- Cs₂Cd₂AsBr₃ in P-4m2: HSE06 computed E_gap 1.8 eV
- rhombohedral arsenic telluride: rev-vdW-DF2 computed E_gap 0.1 eV [measured: As2Te3 (C2/m): band gap = 1.0 eV (298 K)]